First-principles data

Compound  Space group  System  Theory  Remark  Result
gas-phase dissociative ionization e⁻ + Mo(MeCp)(CO)(NO) → Mo(MeCp)(NO) + CO⁺ + 2 e⁻  -  -  PBE0-D3(BJ)//ωB97X-D3(BJ)  not checked against measurements; the double hybrid and the other functionals disagree; a ground state's spin is unsure  thermochemical threshold energy at 0 K 16.17 eV
α-Al2O3  R-3c  C on O's site, charge +4, C relaxed off the site, like an interstitial beside a vacancy, no free-carrier scattering, 1e20 defects/cm³  r2SCAN + T-matrix and Boltzmann transport  this method missed its lab check on dopants that give free carriers; the defect's scattering is probably a little low  mean phonon-defect scattering rate (2 THz) 3.0 ns⁻¹; mean phonon-defect scattering rate (3 THz) 20 ns⁻¹; mean phonon-defect scattering rate (4 THz) 110 ns⁻¹; mean phonon-defect scattering rate (6 THz) 360 ns⁻¹; mean phonon-defect scattering rate (8 THz) 330 ns⁻¹; mean phonon-defect scattering rate (12 THz) 300 ns⁻¹
silicon  -  N interstitial, defect charge 0, Cs point symmetry  HSE06 at r2SCAN's lattice  -  mean distance from N to 3 Si neighbours (for the defect's N, 64-site cell, one k-point) 1.751 Å
InGaZnO4 in a low-density amorphous state at 5.24 g/cm³  -  O atom (neighbours Ga at 1.84 Å (which has 4 O), Ga at 1.85 Å (4 O), In at 2.16 Å (5 O); 2.94 Å from the defect) at an O vacancy (charge 0; the missing O was bonded to 2 Ga and 1 Zn; nearest metals Zn at 1.4 Å, Ga at 1.7 Å, Ga at 2.8 Å, Ga at 3.6 Å and In at 3.7 Å)  r2SCAN with a full core hole  such values missed their lab check; a learned potential made the glass  shift of the onset of the O K-edge absorption (relative to the same atom without the defect) -0.31 eV; shift of the centroid of the O K-edge absorption (relative to the same atom without the defect) 0.04 eV